First-principles data

| crystal | space group | case | functional | remark | result |
|---|---|---|---|---|---|
| ReMoTaSe6 | #8 | two-dimensional structure, 1-layer slab | PET-OMAD-S+D3(BJ) (machine-learned potential) | - | cleavage energy 0.86 J/m2 |
| ordered BiSbTe0.5Se2.5 | - | two-dimensional structure | DFT-PBEsol | - | electron affinity 4.98 eV |
| Ta2WMoSe8 | P-6m2 | - | rVV10 | - | density of states within about 0.4 eV of the Fermi level 0.397 states/eV per atom |
| MgYScAl | F-43m | (110) surface, 5.0 Å film | PET-OMAD-S (machine-learned potential) | - | surface energy 1.09 J/m2 |
| ordered Cs0.5K0.5HBr2 | #97 | - | DFT (LDA) | - | computed band gap 4.09 eV |
| Mo5Si3 | #15 | Cu substituting for Si (CuSi) (next to 8 Mo and 2 Si), site fraction 1/12 | vdW-DF3-opt2 | - | density of states within about 0.4 eV of the Fermi level 0.631 states/eV per atom |
| Hf4Zr3C3N4 | Cm | B substituting for C (site 2 of 3), 1 in 9 | r²SCAN+SOC | - | density of states within about 0.4 eV of the Fermi level 0.230 states/eV per atom |
| La2AuCu4Si3 | C222 | Ga substituting for Si (4-fold site), 1 in 9 | DFT-HSE06 | doubtful: it includes the strain energy of another functional's geometry | substitution energy -0.15 eV |
| RuIr2Co | I-4m2 | neutral Ru vacancy, 32-atom cell, from the pure elements | DFT-PBEsol | doubtful: the cells may be in different spin or electronic states, so their differences needn't come from the stated change | formation energy 1.75 eV |
| OsScGe | #189 | As substituting for Ge (AsGe) (next to 6 Os and 3 Sc), site fraction 1/9 | DFT-r2SCAN | - | density of states within about 0.4 eV of the Fermi level 0.305 states/eV per atom |
| Sr2SbBr | #166 | (11-20) surface plane, film 9.5 angstroms in thickness | HSE12 | doubtful: it includes the strain energy of another functional's geometry | surface energy 0.55 J/m2 |
| Ti5Se4 | #87 | Cl substituting for Se (ClSe), site fraction 1/12 | DFT (LDA) | doubtful: it includes the strain energy of another functional's geometry | substitution energy 0.37 eV |